DFT results

tetragonal Hf2NbBi (No. 123) / HSE06 / computed E_gap 0.00 eV